{"compound": "tetragonal silver mercury tin sulfide Ag2HgSnS4", "space_group": "I-42m, #121", "method": "PBEsol+D3(BJ)", "ΔHf [eV atom⁻¹]": -0.29}